| Formula | Symmetry | System | Theory | Remark | Result |
|---|---|---|---|---|---|
| Mn3InGaAl | Pm | - | r2SCAN meta-GGA | - | density 6.738 g/cm³; mean distance to the nearest neighbour 2.719 Å; mean distance from Ga to its 12 nearest neighbours 2.786 Å; mean distance from In to its 12 nearest neighbours 2.829 Å |
| YV2Al4 | I4/mmm | - | PET-OMat-S (machine-learned potential) | without LO-TO splitting | highest zone-center phonon 338 cm-1 |
| Rb3HCl2 | - | (11-20) slab, about 9 Å thick ({110} on the underlying cubic axes), with K for the outermost Rb | HSE06 hybrid DFT | - | ionization potential 4.51 eV |
| Y3MnAl3Ge2 | P-62m | - | optB88-vdW | not the ground state | magnetic moment 0.17 μB/atom |
| Rb2TiF5 | Immm | (0 1 0) surface, 12.6 Å film | optB88-vdW | - | magnetic moment 0.12 μB/atom |
| KRuO3 | P21/c | (0 1 0) surface, 8.2 Å film | HSE06 hybrid DFT | - | ionization potential 5.45 eV |
| platinum digermanide (PtGe2) | Fm-3m | - | BLYP | - | density of states within about 0.2 eV of the Fermi level 0.420 states/eV per atom; mean Fermi velocity 7.549 10⁵ m/s |
| LaBi2Sb2 | Cmcm | (1 0 0) surface, 9.0 Å film | HSE06 hybrid DFT | doubtful: it includes the strain energy of another functional's geometry | surface energy 0.50 J/m2 |
| BaSi2 | - | (010) film, about 8 Å thick, with Sr for the outermost Ba | r2SCAN meta-GGA | - | work function 3.86 eV |
| Mg2Cd3HgS6 | Cm | Bi(S) (next to 3 Cd and 1 Mg), 1 in 18 | DFT (PBEsol) | - | net spin moment of the cell 1 μB; largest spin moment on one atom 0.263 μB |
| Rh4PtGa5 | P4/mmm | C(i)^×, 40-atom cell | r2SCAN meta-GGA | - | density of states within about 0.4 eV of the Fermi level 0.320 states/eV per atom |
| Ga3NP2 | Imm2 | (010) surface, 21.9 Å film | DFT (PBEsol) | - | surface energy 0.89 J/m2 |
| Ti3GaN | P4/mbm | (1 0 1) surface, 13.5 Å film | DFT (PBEsol) | - | density of states within about 0.2 eV of the Fermi level 0.875 states/eV per atom |
| AuRhO2 | P63/mmc | - | HSE06 hybrid DFT | - | lattice constant a 3.094 Å; lattice constant c 12.14 Å; density 10.95 g/cm³; mean distance to the nearest neighbour 2.042 Å; shortest distance between two atoms 2.038 Å |
| V2Cr3 | I4/mmm | Vac(Cr)^× (14-fold site), 25-atom cell, V-rich | DFT (PBEsol) | - | formation energy 3.32 eV |
| hafnium tritelluride (HfTe3) | P21/m | Sn(Hf), 25% Sn | optB86b-vdW | - | density of states within about 0.4 eV of the Fermi level 0.480 states/eV per atom |
| PtCdAg3 | Cm | - | HSE06 hybrid DFT | - | calculated band gap 0.00 eV |
| Mg2Cd3Se2Te3 | Imm2 | neutral Te vacancy (next to 4 Mg), 30-atom cell | HSE06 hybrid DFT | - | calculated widest gap near the Fermi level 1.252 eV; calculated gap between filled and empty levels 1.252 eV |
| TaFeSi | Pnma | Mo(Ta), 1 in 8 | r2SCAN meta-GGA | - | substitution energy 0.64 eV |
| BeCd3Te2Se2 | Cmm2 | - | HSE06 hybrid DFT | - | mean distance from Te to its nearest neighbour 2.483 Å |
| La3InGe | Fmmm | (1 1 0) surface, 5.8 Å film | HSE06 hybrid DFT | doubtful: it includes the strain energy of another functional's geometry | surface energy 1.02 J/m2 |
| MgYPt2 | P4/mmm | (110) surface, 9.8 Å film | rVV10 | doubtful: it includes the strain energy of another functional's geometry | surface energy 1.17 J/m2 |
| KIrS2 | - | (11-20) slab, about 11 Å thick (on the ordered crystal's own axes), with Cs for the outermost K | sX-LDA | - | calculated band gap 1.15 eV |
| ordered ZrIBr0.75Cl0.25 | P1 | - | r2SCAN+D3(BJ) | - | bulk modulus 25 GPa |
| In2Ga2P3As | Pm | neutral Ga-on-P antisite (site 3 of 6), 32-atom cell | r2SCAN meta-GGA | doubtful | net spin moment of the cell 0.148 μB; largest spin moment on one atom 0.018 μB |
| In10Sn4Bi | I4/m | - | OFR2 | - | density of states within about 0.4 eV of the Fermi level 0.418 states/eV per atom |
| Hf5MnFe4 | P4/mmm | (1 1 0) surface, 8.8 Å film | r2SCAN meta-GGA | - | density of states within about 0.2 eV of the Fermi level 0.668 states/eV per atom; spin polarisation near the Fermi level -30.75 %; largest spin moment on one atom 3.486 μB |
| Cu2PdGeSe4 | I-42m | P substituting for Se, 1 in 16 | HSE06 hybrid DFT | doubtful: the cells may differ in a second way, such as a distortion that only some of them made, so their differences needn't come from the stated change | substitution energy 0.52 eV |
| Mn4AlC2As | P-6m2 | (11-20) surface, 7.3 Å film | DFT-LDA | - | density of states within about 0.2 eV of the Fermi level 0.697 states/eV per atom; spin polarisation near the Fermi level -31.97 %; largest spin moment on one atom 2.576 μB |
| La3RhAl3Ge2 | P31m | Ge(Al)^×, 27-atom cell | vdW-DF2 | - | density of states within about 0.4 eV of the Fermi level 0.471 states/eV per atom |
| Ca6CuPd2Au3 | Cmmm | - | HSEsol | - | calculated band gap 0.00 eV |
| ordered NiSe0.5S1.5 | P-3m1 | ultrathin sheet, 2 layers | MS1 | - | density of states within about 0.2 eV of the Fermi level 0.406 states/eV per atom |